Computed values

With r²SCAN, we obtain for Ru self-diffusion along the Σ7 (21-30)[0001] symmetric tilt grain boundary in hcp Ru (remark: this method missed its lab check; may depend on the cell's width) an activation energy in the easiest direction minus the bulk value of -3.17 eV.
With GGA-PBEsol, we obtain for Ta transport along the Σ9 (221) symmetric [1-10]-tilt grain boundary in face-centered cubic Cu (remark: the same calculation in r2SCAN missed its lab check; may depend on the cell's width) an activation energy in the easiest direction minus the bulk value of -0.73 eV and a Qgb,min − Q_bulk + E_seg of -1.05 eV.
With RPBE, we obtain for Cr diffusion along the Σ5 (310)[001] symmetric tilt grain boundary in fcc Au (remark: the same calculation in r2SCAN missed its lab check; may depend on the cell's width; metastable, as the host can rebuild around the defect) an activation energy in the easiest direction minus the bulk value of -0.37 eV and a Qgb,min − Q_bulk + E_seg of -0.38 eV.
With RPBE, we obtain for Al self-diffusion along the Σ5 (210)[001] symmetric tilt grain boundary in fcc Al (remark: the same calculation in r2SCAN missed its lab check; may depend on the cell's width) an activation energy in the easiest direction minus the bulk value of -0.76 eV.
Calculations on GB self-diffusion in hcp Ti (along the (10-11)[1-210] symmetric tilt GB) with RPBE (remark: the same calculation in r2SCAN missed its lab check; not relaxed in its magnetic state) yield an activation energy in the easiest direction minus the bulk value of -1.09 eV.
Calculations on O diffusion along the bcc Mo Σ3[1-10](112) STGB with RPBE (remark: the same calculation in r2SCAN missed its lab check; the saddle lies below the minimum in this method, so it's no true barrier) yield an activation energy in the easiest direction minus the bulk value of 0.95 eV and a Qgb,min − Q_bulk + E_seg of -0.53 eV.